According to RPBE, aluminum substituted for titanium at the (131) twin boundary in C54-structured TiSi2 (one solute atom per 0.73 nm², with a the shortest axis and c the longest) (remark: not checked against measurements) has an E_seg at the most stable segregation site, relative to a substitutional site in bulk TiSi2 (negative if bound) of -0.59 eV.

At the RPBE//r2SCAN+rVV10 level, the etch reaction SnF4(s) + 4 HCl(g) → SnCl4(g) + 4 HF(g) of SnF4 in its bulk form (I4/mmm) (remark: only r2SCAN+rVV10 has a lab check's verdict) shows an overall reaction energy per atom removed of -1.07 eV.

According to r2SCAN with HSE06 band edges + a polaron self-interaction correction, interstitial F in Dy2O3 (Ia-3) (in the growth that favours it most, with chemical potentials relative to the elements of -3.54 eV for F) (remark: a lower state may be missing; the guest's 4f shell is frozen; not checked against measurements) has a defect formation energy of the 0 charge state for E_F at the valence band edge of 1.77 eV.

According to r2SCAN-D4//ωB97X-D3(BJ), the reactant complex of the gas-phase protolysis Cu(Me-amd) + HI → CuI + HMe-amd (singlet; HMe-amd: N,N'-dimethylacetamidine, Me-amd: N,N'-dimethylacetamidinate) (remark: not checked against measurements) has a ΔH_298 with respect to the isolated reactants of -150.2 kJ/mol.

According to r2SCAN, the (S_P + C_P) complex in ZB indium phosphide (charge 0, Cs symmetry, local vibrational mode: the 2nd highest of 3) has a mode kinetic energy fraction on the defect C of 0.95, a kinetic energy distribution (KED) fraction for the more strongly contributing of 2 In atoms located 2.23 Å from the defect C of 0.02, a fractional contribution to the mode's kinetic energy from the smaller contributor of 2 indium atoms 2.23 Å from the defect's carbon of 0.02 and an angle between ⟨110⟩ and the displacement of the defect C atom of 1 °.

According to G0W0@r2SCAN + r2SCAN relaxation energies, Ni on C's site in C (Fd-3m) (remark: less sure for a partly filled d or f shell; the host's gap may be too narrow; a doubtful quasiparticle; not converged with the cell's size; not checked against measurements) has a (+1/0) thermodynamic transition level above the valence band edge of 2.01 eV.

At the r2SCAN+rVV10 level, a Zr atom (bonded to 4 Cl, and to 5 Cu of the surface) of intact adsorbed ZrCl4 on bare Cu(111) surface (coverage 1.14 per nm²) shows a shortest Zr–Cl bond length of 2.47 angstrom, a largest bond length d(Zr–Cl) of 2.48 angstrom, a shortest Zr–Cu_surf bond distance of 2.43 angstrom, a length of the longest bond from zirconium to surface copper of 3.26 angstrom and a height z (z = 0 at the top heavy atom of the adsorbate-free surface) of 2.2 angstrom.

At the ωB97M-V//ωB97X-D3(BJ) level, the gas-phase dissociative electron attachment e⁻ + Ta(NtBu)(NEtMe) → Ta(NEtMe)⁻ + NtBu (remark: not checked against measurements) shows an E_th (thermochemical, 0 K) of 5.63 eV.